DFT results

Crystal	Symmetry	System	Functional	Remark	Result
wurtzite AlN containing 41.7 at.% scandium relative to total cations	-	fully relaxed, single Al28Sc20N48 SQS	GGA-PBEsol	the same calculation in r2SCAN+rVV10 missed its lab check	ε∞ perpendicular to c 5.60; ion-clamped dielectric constant parallel to c 5.96
Σ = 99 (771) symmetric [1-10] tilt boundary in fcc Ag	-	-	r²SCAN	not checked against measurements	bulk work of separation W_sep for the same planes as the GB 2.15 J m-2
wurtzite CdS	P6_3mc	Ti_Cd center	HSE	this method missed its lab check	most positive stable charge 2 e; lowest stable charge state q 0.00 e
the aqueous equilibrium [Mn(H2O)6]³⁺ + Cl⁻ ⇌ [MnCl(H2O)5]²⁺ + H2O	-	-	ωB97M-V/C-PCM//B3LYP-D4 with no outer waters	the same calculation in ωB97M-V/SMD missed its lab check	log10 of the complex formation constant at 25 °C 19.2
3C-SiC	-	O_C-H_i, most stable geometry for each charge state	DD-r2SCAN	the pair may not be bound; not checked against measurements	lowest principal value of the elastic dipole tensor for q = +3, EF = E_VBM (positive = expansive) -3.2 eV; intermediate principal value of the force dipole tensor (elastic dipole, positive for dilation of the crystal) in the +3 charge state, EF at the valence band top 3.0 eV; largest principal value of the elastic dipole tensor in charge state +3 with the Fermi level at the VBM (positive for lattice expansion) 4.7 eV
hydroxylated α-Al2O3(0001) surface with 15.3 bridging OH groups per nm²	-	band of the O-H stretch of hydrogen-bonded OH bonded to two Al (one mode per cell) at the reacting site after the step O-H* + MoOCl4 → O-MoOCl3* + HCl, simulation cell of 1.4 nm²	r2SCAN+rVV10	such values missed their lab check in r2SCAN+rVV10; the product may have lower forms	harmonic vibrational wavenumber ν̃ 3725 cm^-1; vibrational wavenumber in the harmonic approximation with hydrogen exchanged for deuterium 2712 cm^-1
O-doped asymmetric Σ75 (3 -4 0)/(2 -11 10) grain boundary (52.2°) in CsCl-type RuAl	-	energetically lowest configuration sampled, 3.0 solute atoms per square nanometre	r²SCAN	not checked against measurements	segregation energy averaged over the solute atoms (from the most favourable site in bulk RuAl, negative for binding) -1.57 eV
amorphous SiO2 with 4.1×10¹⁴ OH/cm²	-	reaction O-H* + Ru(tmm)(CO)3 → O-Ru(CO)3(tmm·H)* (Ru(tmm)(CO)3 = tricarbonyl(trimethylenemethane)ruthenium) at a full inhibitor layer of tris(dimethylamino)(methyl)silane (bound by SiMe(NMe2)3 + H* → SiC5H15N2* + C2H7N; 1.4 per nm²), less one molecule per cell,, 10 Pa gas pressure, 1.45 nm² cell	transition-state theory on ωB97M-V//r2SCAN+rVV10	not checked against measurements; one patch of a glass that a learned potential made; the slab has a lower form; with estimated vibrations	Arrhenius activation energy Ea with the adsorbed state as initial state, T = 250 °C 1.05 eV; base-10 logarithm of the unimolecular rate constant from the adsorbed state in s⁻¹ at 250 °C 2.2; log10 of the rate constant of the reverse reaction in s⁻¹ at 250 °C -1.9; lg(rf / s⁻¹) per site, reverse reaction excluded, T = 250 °C -4.1
gaseous WBr3	-	name: tungsten tribromide	PBE0-D3(BJ)//ωB97X-D3(BJ)	not checked against measurements; a ground state's spin is unsure	adiabatic IP 7.95 eV
AlN(10-10), with one NH2 on each top Al and one H on each top N, after adsorbing 8.6 HF per nm²	-	0.93 nm² cell	r2SCAN+rVV10	a rebuilt layer, which a real surface needn't reach; from a provisional projection	⟨ICOHP⟩ of intact N–Al back bonds, before modification, surface N sites taking up 1 added H -5.67 eV; mean ICOHP per intact N–Al back bond in the modified surface, surface N carrying 1 added H -5.54 eV
diamond cubic Si	Fd-3m	Y_i center, charge 0, spin 3/2, about Td symmetry, nucleus: Si with 4 Si at 2.35 to 2.36 Å, 8.07 Å from the atom with the most spin, mean of 24 alike	PBEsol on HSE06 geometries	the ground state is unsure; probably depends on the cell's size	spin density integrated over the atom's Voronoi cell 0.008 electrons
CaBe2Ge2	P4/nmm	r²SCAN geometry	HSE	-	ρ₀λ product along a (constant mean free path approximation) 15.2 ×10⁻¹⁶ Ω m²; ρλ along the c axis at constant λ 130 ×10⁻¹⁶ Ω m²; constant-mean-free-path ρλ (harmonic mean over the three principal axes) 21.6 ×10⁻¹⁶ Ω m²